Computed values

GW (G0W0@LDA) run on AlN (aluminum nitride) [Fm-3m], (001)-plane biaxial strain: -1% finished: theoretical band gap = 5.8 eV; vs observed: unstrained AlN (phase not stated): band gap 6.2 eV (extrapolated to 0 K, Varshni fit)